Computed values

rev-vdW-DF2//r²SCAN+rVV10 run on initially bare ZrO2(-111) (monoclinic phase) + 6.8 HCl/nm² adsorbed, removal of one surface atom as ZrCl4(g), 1.33 nm² surface cell (remark: not checked against measurements; a rebuilt layer, which a real surface needn't reach; an upper bound) finished: energy required for removal at the least strongly held site found, any ligands being taken from the surface = 4.45 eV